First-principles data

We ran binary-encounter-Bethe (BEB) theory on G0W0 levels//ωB97X-D3(BJ) on gaseous GeH2(iBu) (name: dihydrido(isobutyl)germanium) (remark: this method missed its lab check) and found that its peak electron-impact total ionization cross section (TICS) is 16.5 Å².